Computed values

## As6HfMg4Ru6 (space group Im-3m)
r²SCAN results
net magnetic moment μ: 0.0 μB per atom

## InKSe2 (space group I4/mcm)
r2SCAN+rVV10 results
net magnetic moment μ: 0.0 μB per atom

## MgBi2 (space group C2/m)
r2SCAN+rVV10 results
net magnetic moment μ: 0.0 μB per atom

## GeO6Si2 (space group P42/mnm)
r2SCAN+rVV10 results
net magnetic moment μ: 0.0 μB per atom

## Al2GeSe4 (space group R-3m)
r2SCAN+rVV10 results
net magnetic moment μ: 0.0 μB per atom

## BeF6Ni (space group P21/c)
r2SCAN+rVV10 results
net magnetic moment μ: 0.0 μB per atom

## PdCO3 (space group P21/m)
HSE06+D3 results
net magnetic moment μ: 0.0 μB per atom

## Na2P (space group P-6m2)
r²SCAN results
remark: the magnetic order is undecided
net magnetic moment μ: 0.1 μB per atom